## HfTaS3Se, sheet
PBEsol results
remark: doubtful
vacuum work function: 5.16 eV

## Cr$_4$Ni intermetallic [Fmmm, No. 69], (001) slab, 9.9-Å-thick slab
PBEsol results
vacuum work function: 4.96 eV

## strontium aluminum silicide Sr$_3$Al$_2$Si$_2$ [Immm, No. 71], (010) slab, 4.8-Å-thick slab
r2SCAN results
vacuum work function: 2.49 eV

## Pt$_4$Pd$_4$Bi intermetallic [I4/mmm, No. 139], (100) slab, 16.9-Å-thick slab
HSE06 results
vacuum work function: 4.86 eV